| formula | symmetry | method | remark | computed bandgap [eV] | expt. |
|---|---|---|---|---|---|
| Ag$_3$AmF$_7$ | #8 | HSE | - | 1.65 | - |
| Ba$_2$Sn$_2$Sb$_3$ | #12 | HSE | - | 0.00 | - |
| Hf$_2$N | #141 | r²SCAN | - | 0.00 | - |
| Cs$_2$Ca(CO$_3$)$_2$ | #166 | HSE | - | 6.24 | - |
| PuCI | #12 | HSE | - | 0.00 | - |
| DyY$_3$V$_4$O$_{16}$ | #21 | r²SCAN | 4f levels left out | 3.34 | - |
| Tl$_3$CeSm$_2$S$_6$ | #12 | HSE | 4f levels left out | 2.31 | - |
| CsSn2VBr8 | P-1 | HSE | - | 1.85 | - |
| Cu$_2$ZrTe$_2$S | #12 | HSE | - | 0.80 | - |
| CuGeSbO$_5$ | #15 | HSE | - | 0.72 | - |
| NaTlCa$_2$O$_4$ | #74 | r²SCAN | - | 1.78 | - |
| Cs4PrAc3S8 | R-3m | HSE | 4f levels left out | 3.41 | - |
| TlAgMoCl$_6$ | #4 | HSE | - | 0.60 | - |
| VMnCo$_4$Si$_2$ | #166 | HSE | - | 0.00 | - |
| GdNiO$_3$ | #167 | HSE | - | 0.00 | - |
| Cu$_2$S | #166 | HSE | - | 1.93 | Cu2S (P21/c): band gap = 1.2 eV (p-type) |